Calculated properties

monoclinic Ga$_2$O$_3$ (β phase, C2/m) with a substitutional Nb density of 6.3×10²⁰/cm³ (1.67% of the Ga lattice sites), neutral dopant in a periodic supercell, site coordinated by 6 O, undoped r2SCAN lattice parameters, C$_s$ site symmetry, without SOC | TASK on r2SCAN geometries (remark: not checked against measurements; dopant states pin the Fermi level, so the carrier count is an estimate) | mean energy of the lowest majority-spin Nb d level in the conduction band (above the valence band edge) 4.61 eV | bottom of the lowest majority-spin Nb d level in the conduction band (above the valence band edge) 4.59 eV | top of the lowest majority-spin Nb d level in the conduction band (above the valence band edge) 4.62 eV | filling of the lowest majority-spin Nb d level in the conduction band 46 % | share on Nb of the lowest majority-spin Nb d level in the conduction band 76 %